Computed values

C₁₀H₂₂Br₂N₄O₂ (P1̄, triclinic)
functional: r2SCAN+rVV10
incompressibility: 18 GPa